orthorhombic S2TlY4 (space group Cmcm) was studied in r2SCAN meta-GGA, where its density equals 5.89 g/cm³, its energy above competing phases equals 2 meV/atom, its cohesive energy equals 5.00 eV/atom and its states at Fermi level equals 0.61 per eV per atom.
orthorhombic Na3O2Tl (space group Pnma) was studied in r2SCAN meta-GGA, where its density equals 4.97 g/cm³, its energy above competing phases equals -31 meV/atom and its cohesive energy equals 3.08 eV/atom.
Within r2SCAN meta-GGA, KCuZrSe3 (space group Cmcm) is found to have a density of 4.90 g/cm³, an energy above competing phases of -57 meV/atom and a cohesive energy of 4.33 eV/atom.
Within r2SCAN meta-GGA, Zn2HfO4 (space group C2/m) is found to have a density of 6.96 g/cm³, an energy above competing phases of 68 meV/atom and a cohesive energy of 5.45 eV/atom.
Within r2SCAN+D4, trigonal As4Se4Si (space group P-3m1) is found to have a density of 5.28 g/cm³, an energy above competing phases of 198 meV/atom and a states at Fermi level of 0.01 per eV per atom.
chalcopyrite As2BeSn was studied in r2SCAN meta-GGA, where its density equals 5.18 g/cm³, its energy above competing phases equals -73 meV/atom and its cohesive energy equals 3.45 eV/atom.
monoclinic FeO6V2 (space group C2/m) was studied in r2SCAN+U, where its density equals 4.13 g/cm³ and its energy above competing phases equals 13 meV/atom.
monoclinic Hf2OZr (space group Cc) was studied in r2SCAN meta-GGA, where its density equals 11.10 g/cm³, its energy above competing phases equals 2 meV/atom, its cohesive energy equals 6.83 eV/atom and its states at Fermi level equals 0.27 per eV per atom.
Within r2SCAN+rVV10, cubic AlMn4V3 (space group Im-3m) is found to have a density of 6.22 g/cm³, an energy above competing phases of -4 meV/atom, a cohesive energy of 4.36 eV/atom and a states at Fermi level of 0.37 per eV per atom.
Within r2SCAN meta-GGA, monoclinic C5Ir3Sr4 (space group C2/m) is found to have a density of 7.15 g/cm³, an energy above competing phases of 24 meV/atom, a cohesive energy of 5.78 eV/atom and a states at Fermi level of 0.37 per eV per atom.
ScMoO4 (space group P-1) (no spin) was studied in r2SCAN meta-GGA, where its density equals 4.95 g/cm³ and its cohesive energy equals 6.31 eV/atom.
Within HSE06 hybrid DFT, rhombohedral Sn2Te3 (space group R-3m) is found to have a density of 6.41 g/cm³ and an energy above competing phases of 25 meV/atom.
Ca2Ni2Cu (space group Immm) was studied in r2SCAN+rVV10, where its density equals 4.83 g/cm³, its energy above competing phases equals 17 meV/atom, its cohesive energy equals 3.76 eV/atom and its states at Fermi level equals 0.45 per eV per atom.
Y2N (space group R-3m) was studied in r2SCAN meta-GGA, where its density equals 5.02 g/cm³, its energy above competing phases equals 78 meV/atom, its cohesive energy equals 5.58 eV/atom and its states at Fermi level equals 0.34 per eV per atom.
Within r2SCAN+rVV10, tetragonal In2P4SnZn (space group I-4) is found to have a density of 4.67 g/cm³, an energy above competing phases of 3 meV/atom and a cohesive energy of 3.38 eV/atom.
Within r2SCAN meta-GGA, Na4Mn5O12 (space group C2/c) is found to have a density of 4.02 g/cm³, an energy above competing phases of 54 meV/atom and a cohesive energy of 4.60 eV/atom.
Within r2SCAN meta-GGA, rhombohedral GeRh3Sm2 (space group R-3m) is found to have a density of 10.44 g/cm³, an energy above competing phases of -14 meV/atom and a states at Fermi level of 0.52 per eV per atom.
Within r2SCAN+rVV10, monoclinic HgIn2Te2 (space group P21/m) is found to have a density of 7.55 g/cm³, an energy above competing phases of 86 meV/atom, a cohesive energy of 2.47 eV/atom and a states at Fermi level of 0.35 per eV per atom.
Within r2SCAN meta-GGA, Fe6ZnInN2 (space group R-3m) is found to have a density of 7.76 g/cm³, an energy above competing phases of 65 meV/atom, a cohesive energy of 4.16 eV/atom and a states at Fermi level of 0.68 per eV per atom.
orthorhombic In3Mg2Y (space group Pmmm) was studied in DFT (PBEsol), where its density equals 5.75 g/cm³, its energy above competing phases equals 92 meV/atom and its states at Fermi level equals 0.52 per eV per atom.
Within r2SCAN+rVV10, BeIn2S4 (space group I-42m) is found to have a density of 3.88 g/cm³, an energy above competing phases of 29 meV/atom and a cohesive energy of 3.93 eV/atom.
Within r2SCAN meta-GGA, monoclinic Cu2HgSSiTe3 (space group Cm) is found to have a density of 6.23 g/cm³, an energy above competing phases of 50 meV/atom and a cohesive energy of 3.05 eV/atom.
Zr4GeSb7 (space group Pm) was studied in r2SCAN meta-GGA, where its density equals 7.59 g/cm³, its energy above competing phases equals 2 meV/atom, its cohesive energy equals 4.35 eV/atom and its states at Fermi level equals 0.26 per eV per atom.
TlSc3N2 (space group P63/mmc) was studied in r2SCAN meta-GGA, where its density equals 6.68 g/cm³, its energy above competing phases equals 4 meV/atom, its cohesive energy equals 5.55 eV/atom and its states at Fermi level equals 0.31 per eV per atom.